{"compound": "InSb (indium monoantimonide)", "system": "Ti interstitial defect, Δμ_i = 0 for all elements, relative to the elemental phases", "method": "DFT-HSE06", "remark": "an unsure finite-size correction; a lower state may be missing; a hybrid suits this metal reservoir poorly; not checked against measurements", "formation energy with Fermi level in mid gap [eV]": 0.77, "most stable charge with Fermi level in mid gap [e]": 2, "formation energy with Fermi level at valence band top (charge +2) [eV]": 0.41, "formation energy with Fermi level at valence band top (charge +1) [eV]": 0.68}
{"compound": "Si2CN4 (silicon carbodiimide nitride)", "space_group": "#41", "system": "substitutional Mg on the Si site, Δμ_i = 0 for all elements, relative to the elemental phases", "method": "r²SCAN with HSE06 band edges", "remark": "not converged with the cell's size; not checked against measurements", "formation energy with Fermi level in mid gap [eV]": 1.95, "most stable charge with Fermi level in mid gap [e]": -2}
{"compound": "zinc-blende carborundum", "system": "substitutional Co on the Si site, Δμ_i = 0 for all elements, relative to the elemental phases", "method": "DFT-HSE06", "remark": "a hybrid suits this metal reservoir poorly; not checked against measurements", "formation energy with Fermi level in mid gap [eV]": 4.15, "most stable charge with Fermi level in mid gap [e]": 0.00, "formation energy with Fermi level at valence band top (charge +1) [eV]": 3.15, "formation energy with Fermi level at valence band top (charge 0) [eV]": 4.15, "formation energy with Fermi level at valence band top (charge -1) [eV]": 5.43, "formation energy with Fermi level at valence band top (charge -2) [eV]": 7.37}
{"compound": "hexagonal lanthanum(III) oxide", "space_group": "#164", "system": "substitutional P on the La site, Δμ_i = 0 for all elements, relative to the elemental phases", "method": "DFT-HSE06", "remark": "a hybrid suits this metal reservoir poorly; not checked against measurements", "formation energy with Fermi level in mid gap [eV]": 2.69, "most stable charge with Fermi level in mid gap [e]": 2, "formation energy with Fermi level at valence band top (charge +2) [eV]": -2.58, "formation energy with Fermi level at valence band top (charge 0) [eV]": 5.00}
{"compound": "wurtzite cadmium(II) selenide", "space_group": "#186", "system": "substitutional Si on the Se site, Δμ_i = 0 for all elements, relative to the elemental phases", "method": "DFT-HSE06", "remark": "not checked against measurements", "formation energy with Fermi level in mid gap [eV]": 4.33, "most stable charge with Fermi level in mid gap [e]": 2, "formation energy with Fermi level at valence band top (charge +4) [eV]": 2.03, "formation energy with Fermi level at valence band top (charge +3) [eV]": 2.38, "formation energy with Fermi level at valence band top (charge +2) [eV]": 2.75, "formation energy with Fermi level at valence band top (charge 0) [eV]": 4.39}
{"compound": "GaAl7N8", "space_group": "#8", "system": "Mo interstitial defect, ordered alloy, elemental reference states for all atomic chemical potentials", "method": "DFT-HSE06", "remark": "a lower state may be missing; a hybrid suits this metal reservoir poorly; not checked against measurements", "formation energy with Fermi level in mid gap [eV]": 8.39, "most stable charge with Fermi level in mid gap [e]": 2, "formation energy with Fermi level at valence band top (charge +3) [eV]": 1.40, "formation energy with Fermi level at valence band top (charge +2) [eV]": 3.16, "formation energy with Fermi level at valence band top (charge +1) [eV]": 5.82, "formation energy with Fermi level at valence band top (charge 0) [eV]": 9.50}
{"compound": "c-boron nitride", "system": "substitutional Ta on the B site, Δμ_i = 0 for all elements, relative to the elemental phases", "method": "rev-vdW-DF2 with HSE06 band edges", "remark": "not converged with the cell's size; not checked against measurements", "formation energy with Fermi level in mid gap [eV]": 10.73, "most stable charge with Fermi level in mid gap [e]": 1}
{"compound": "InAs (indium monoarsenide)", "system": "substitutional Mo on the In site, Δμ_i = 0 for all elements, relative to the elemental phases", "method": "r²SCAN+rVV10 with HSE06 band edges", "remark": "not checked against measurements", "formation energy with Fermi level in mid gap [eV]": 1.94, "most stable charge with Fermi level in mid gap [e]": 1}
{"compound": "Si2ON2", "space_group": "Cmc21", "system": "Sr on Si's site, with the pure elements as reservoirs", "method": "DFT-HSE06", "remark": "not checked against measurements", "formation energy with Fermi level in mid gap [eV]": 5.18, "most stable charge with Fermi level in mid gap [e]": -2, "formation energy with Fermi level at valence band top (charge +2) [eV]": 4.91, "formation energy with Fermi level at valence band top (charge -1) [eV]": 8.91, "formation energy with Fermi level at valence band top (charge -2) [eV]": 11.78}
{"compound": "ordered inverse spinel dizinc stannate", "space_group": "#91", "system": "substitutional Ca on the Sn site, Δμ_i = 0 for all elements, relative to the elemental phases", "method": "rev-vdW-DF2 with HSE06 band edges", "remark": "not checked against measurements", "formation energy with Fermi level in mid gap [eV]": 0.88, "most stable charge with Fermi level in mid gap [e]": -1}
{"compound": "GaAl3P4", "space_group": "P-43m", "system": "Er on Al's site, an ordered alloy, with the pure elements as reservoirs", "method": "rev-vdW-DF2 with HSE06 band edges", "remark": "the guest's 4f shell is frozen; not checked against measurements", "formation energy with Fermi level in mid gap [eV]": 0.39, "most stable charge with Fermi level in mid gap [e]": 0.00}
{"compound": "t-tellurium", "system": "Ru interstitial defect, Δμ_i = 0 for all elements, relative to the elemental phases", "method": "DFT-HSE06", "remark": "an unsure finite-size correction; a lower state may be missing; a hybrid suits this metal reservoir poorly; not checked against measurements", "formation energy with Fermi level in mid gap [eV]": 1.18, "most stable charge with Fermi level in mid gap [e]": 0.00, "formation energy with Fermi level at valence band top (charge +2) [eV]": 0.66, "formation energy with Fermi level at valence band top (charge +1) [eV]": 0.83, "formation energy with Fermi level at valence band top (charge 0) [eV]": 1.18, "formation energy with Fermi level at valence band top (charge -1) [eV]": 1.66}
{"compound": "cubic strontium titanium oxide", "space_group": "#221", "system": "substitutional W on the Ti site, Δμ_i = 0 for all elements, relative to the elemental phases", "method": "rev-vdW-DF2 with HSE06 band edges", "remark": "not checked against measurements", "formation energy with Fermi level in mid gap [eV]": 0.95, "most stable charge with Fermi level in mid gap [e]": 2}
{"compound": "diamond (carbon)", "system": "Na interstitial defect, Δμ_i = 0 for all elements, relative to the elemental phases", "method": "rev-vdW-DF2 with HSE06 band edges", "remark": "a lower state may be missing; not checked against measurements", "formation energy with Fermi level in mid gap [eV]": 17.28, "most stable charge with Fermi level in mid gap [e]": 1}
{"compound": "c-indium sesquioxide", "system": "substitutional Mg on the In site, at the 24d position, 6 × O at ⟨d⟩ = 2.19 Å, all Δμ = 0 relative to the elements", "method": "r²SCAN with HSE06 band edges", "remark": "not checked against measurements", "formation energy with Fermi level in mid gap [eV]": -0.10, "most stable charge with Fermi level in mid gap [e]": -1}
{"compound": "cuprite dicopper oxide", "system": "substitutional Au on the Cu site, Δμ_i = 0 for all elements, relative to the elemental phases", "method": "rev-vdW-DF2 with HSE06 band edges", "remark": "not checked against measurements", "formation energy with Fermi level in mid gap [eV]": 0.89, "most stable charge with Fermi level in mid gap [e]": 0.00}
{"compound": "HfZrO4 (hafnium zirconate)", "space_group": "#2", "system": "substitutional Si on the Zr site, ordered alloy, elemental reference states for all atomic chemical potentials", "method": "rev-vdW-DF2 with HSE06 band edges", "remark": "not checked against measurements", "formation energy with Fermi level in mid gap [eV]": 4.53, "most stable charge with Fermi level in mid gap [e]": 0.00}
{"compound": "ZrO2 (zirconium oxide)", "space_group": "#29", "system": "substitutional Bi on the Zr site, Δμ_i = 0 for all elements, relative to the elemental phases", "method": "DFT-HSE06", "remark": "a hybrid suits this metal reservoir poorly; not checked against measurements", "formation energy with Fermi level in mid gap [eV]": 8.04, "most stable charge with Fermi level in mid gap [e]": -1, "formation energy with Fermi level at valence band top (charge +1) [eV]": 6.90, "formation energy with Fermi level at valence band top (charge -1) [eV]": 10.80}
{"compound": "As2Se3", "space_group": "C2/m", "system": "Ge on As's site, on the 4i site with 6 Se neighbours at a mean 2.68 Å, with the pure elements as reservoirs", "method": "rev-vdW-DF2 with HSE06 band edges", "remark": "not checked against measurements", "formation energy with Fermi level in mid gap [eV]": 0.02, "most stable charge with Fermi level in mid gap [e]": -1}
{"compound": "α-antimony tritelluride", "system": "substitutional In on the Sb site, Δμ_i = 0 for all elements, relative to the elemental phases", "method": "r²SCAN+rVV10 with HSE06 band edges", "remark": "an unsure finite-size correction; not checked against measurements", "formation energy with Fermi level in mid gap [eV]": -0.61, "most stable charge with Fermi level in mid gap [e]": 0.00}
{"compound": "AlN (aluminium nitride)", "system": "substitutional O on the N site, Δμ_i = 0 for all elements, relative to the elemental phases", "method": "rev-vdW-DF2 with HSE06 band edges", "remark": "not checked against measurements", "formation energy with Fermi level in mid gap [eV]": -2.16, "most stable charge with Fermi level in mid gap [e]": 1}
{"compound": "GaN (gallium mononitride)", "system": "substitutional Nb on the Ga site, Δμ_i = 0 for all elements, relative to the elemental phases", "method": "DFT-HSE06", "remark": "a hybrid suits this metal reservoir poorly; not checked against measurements", "formation energy with Fermi level in mid gap [eV]": -0.36, "most stable charge with Fermi level in mid gap [e]": 2, "formation energy with Fermi level at valence band top (charge +2) [eV]": -3.57, "formation energy with Fermi level at valence band top (charge +1) [eV]": -1.20, "formation energy with Fermi level at valence band top (charge 0) [eV]": 1.84}
{"compound": "Ge (germanium)", "system": "Mo interstitial defect, Δμ_i = 0 for all elements, relative to the elemental phases", "method": "rev-vdW-DF2 with HSE06 band edges", "remark": "an unsure finite-size correction; a lower state may be missing; not checked against measurements", "formation energy with Fermi level in mid gap [eV]": 3.77, "most stable charge with Fermi level in mid gap [e]": 0.00}
{"compound": "α-Si3N4", "space_group": "P31c", "system": "B on Si's site, on the 6c site with 4 N neighbours at a mean 1.73 Å, with the pure elements as reservoirs", "method": "rev-vdW-DF2 with HSE06 band edges", "remark": "not checked against measurements", "formation energy with Fermi level in mid gap [eV]": 0.62, "most stable charge with Fermi level in mid gap [e]": -1}
{"compound": "ferroelectric lithium metaniobate", "system": "substitutional Si on the O site, Δμ_i = 0 for all elements, relative to the elemental phases", "method": "DFT-HSE06", "remark": "an unsure finite-size correction; not checked against measurements", "formation energy with Fermi level in mid gap [eV]": -1.97, "most stable charge with Fermi level in mid gap [e]": 6, "formation energy with Fermi level at valence band top (charge +6) [eV]": -17.66}
{"compound": "cristobalite-like germanium(IV) selenide", "space_group": "#122", "system": "substitutional C on the Se site, Δμ_i = 0 for all elements, relative to the elemental phases", "method": "rev-vdW-DF2 with HSE06 band edges", "remark": "not checked against measurements", "formation energy with Fermi level in mid gap [eV]": 3.91, "most stable charge with Fermi level in mid gap [e]": -1}
{"compound": "ZnO (zinc monoxide)", "system": "Ar interstitial defect, Δμ_i = 0 for all elements, relative to the elemental phases", "method": "r²SCAN with HSE06 band edges", "remark": "a lower state may be missing; not checked against measurements", "formation energy with Fermi level in mid gap [eV]": 5.21, "most stable charge with Fermi level in mid gap [e]": 0.00}
{"compound": "ferroelectric lithium metatantalate", "space_group": "#161", "system": "substitutional Zn on the Ta site, Δμ_i = 0 for all elements, relative to the elemental phases", "method": "DFT-HSE06", "remark": "a hybrid suits this metal reservoir poorly; not checked against measurements", "formation energy with Fermi level in mid gap [eV]": 8.05, "most stable charge with Fermi level in mid gap [e]": -3, "formation energy with Fermi level at valence band top (charge -3) [eV]": 16.28}
{"compound": "2H-tungsten(IV) selenide", "space_group": "#194", "system": "substitutional H on the Se site, Δμ_i = 0 for all elements, relative to the elemental phases", "method": "r²SCAN+rVV10 with HSE06 band edges", "remark": "not checked against measurements", "formation energy with Fermi level in mid gap [eV]": 2.79, "most stable charge with Fermi level in mid gap [e]": 0.00}
{"compound": "GeSi3", "space_group": "#115", "system": "substitutional F on the Ge site, ordered alloy, elemental reference states for all atomic chemical potentials", "method": "DFT-HSE06", "remark": "not checked against measurements", "formation energy with Fermi level in mid gap [eV]": -0.01, "most stable charge with Fermi level in mid gap [e]": 0.00, "formation energy with Fermi level at valence band top (charge +1) [eV]": -0.30, "formation energy with Fermi level at valence band top (charge 0) [eV]": -0.01, "formation energy with Fermi level at valence band top (charge -1) [eV]": 0.81}
{"compound": "quartz (silicon(IV) oxide)", "space_group": "#154", "system": "B interstitial defect, Δμ_i = 0 for all elements, relative to the elemental phases", "method": "r²SCAN with HSE06 band edges", "remark": "a lower state may be missing; not checked against measurements", "formation energy with Fermi level in mid gap [eV]": 3.51, "most stable charge with Fermi level in mid gap [e]": 1}
{"compound": "c-boron monophosphide", "system": "substitutional Sb on the B site, Δμ_i = 0 for all elements, relative to the elemental phases", "method": "r²SCAN with HSE06 band edges", "remark": "not converged with the cell's size; an unsure finite-size correction; not checked against measurements", "formation energy with Fermi level in mid gap [eV]": 6.45, "most stable charge with Fermi level in mid gap [e]": 2}